Formula & Space group & Case & Theory & Remark & Result \\
\hline
Cs2PaF7 & C2/c & - & HSE06 hybrid DFT & - & computed band gap 6.51 eV \\
(10-11) Cu1 Ni1 surface & R-3m, #166 & d$_{slab}$ = 8.5 Å & DFT-LDA & - & net moment 0.22 μB/atom \\
Lu2GeSiO7 & Cm & neutral Lu vacancy, 33-atom cell & BLYP+D3 & - & net spin moment of the cell 3 μB; largest spin moment on one atom 0.577 μB \\
Ba4 I2 Pd1 Se1 & P2/m, #10 & neutral interstitial palladium, cell size N$_{atoms}$ = 32 & DFT (PBEsol) & - & density of states within about 0.4 eV of the Fermi level 0.643 states/eV per atom \\
In4Se3S & Pm & neutral Se vacancy (site 1 of 3), 32-atom cell, from the pure elements & r2SCAN+rVV10 & doubtful: it includes the strain energy of another functional's geometry & defect formation energy 2.46 eV \\
TiAuAl & I4mm & (110) surface, 4.1 Å film & EAM (force field) & - & surface energy 1.11 J/m2 \\
1T-NbTe2 & P-3m1 & sheet, 2 layers & HISS & - & density of states within about 0.2 eV of the Fermi level 0.477 states/eV per atom \\
Co3 Si1 & P6$_{3}$/mmc, #194 & antimony on the cobalt site, 1 out of 18 & BEEF-vdW & - & density of states within about 0.4 eV of the Fermi level 1.319 states/eV per atom \\